Simulation summary

HISS predicts that SnSi4 (Cm, no. 8) has a calculated largest gap near EF of 0.755 eV and a calculated energy of the lowest unoccupied state relative to the highest occupied state of 0.755 eV.
GGA-PBEsol predicts that a (10-11) film of Nb6Ni7 (thickness ≈ 8 Å, Ta substituted for the outermost Nb) has a density of states within about 0.2 eV of the Fermi energy of 1.134 states/eV per atom.
DFT-LDA gives a neutral missing cadmium atom (VCd) (next to 2 Se and 2 Te) in Mg2Cd2Se3Te (Cm, no. 8) (calculated in a cell of 32 atoms) a calculated largest gap near EF of 0.982 eV and a calculated energy of the lowest unoccupied state relative to the highest occupied state of 0.982 eV.
HSE06 hybrid DFT predicts that a (11-20)-oriented surface of Ge3Si6C (R3m, no. 160) (d_slab = 5.6 Å) (remark: doubtful: the cells may differ in a second way, such as a distortion that only some of them made, so their differences needn't come from the stated change) has a work function of 5.0 eV.
AM05 gives oxygen-site arsenic (AsO) (4-fold site) in KSbP2O8 (R-3, no. 148) (1-in-32 replacement) a total spin moment per cell of 1.001 μ_B and a maximum atom-resolved spin moment of 0.380 μ_B.
GGA-PBEsol predicts that a (010)-oriented surface of CuSnSbSe3 (P21/m, no. 11) (d_slab = 8.0 Å) has a calculated lowest direct band-gap energy E_dir of 0.647 eV.
rev-vdW-DF2 predicts that selenium-site tin (SnSe) (site 2 of 2) in 4Hb-tantalum diselenide (1-in-24 replacement) has a density of states within about 0.4 eV of the Fermi energy of 0.544 states/eV per atom.
HSE06 hybrid DFT predicts that a (11-20)-oriented surface of Hf2NbMoC4 (R3m, no. 160) (d_slab = 6.4 Å) has a calculated band gap of 0.0 eV.